Calculations on CsRbLi2Zn2O4 (C222) (ε_[001] = +1%, uniaxial) with DFT (PBEsol) yield an average volume per atom of 14.4 Å3/atom.
Calculations on Au2InO4 (I41/a) with DFT (PBEsol) yield a density of states within about 0.4 eV of the Fermi energy of 0.462 states/eV per atom.
Calculations on Mg2Zn3S2SeTe2 (Cm) with DFT (PBEsol) (remark: doubtful) yield a static dielectric constant ε_0 of 9.6.
With EV93, we obtain for SrCaMgSe3 (C2/c) (remark: doubtful) a CBM effective mass of 0.44 m_0.